Task: estimate the DFT (r2SCAN) result for As_P in Cu2PS4 in I-42m, no. 121 (1 in every 8 substituted).
Answer: energy of substitution 1.0 eV

Task: estimate the vdW-DF-C09 result for Pd substituting for Nb in fergusonite YNbO4 in C2/c (1 in 8) (remark: doubtful: it includes the strain energy of another functional's geometry).
Answer: energy of substitution 10.6 eV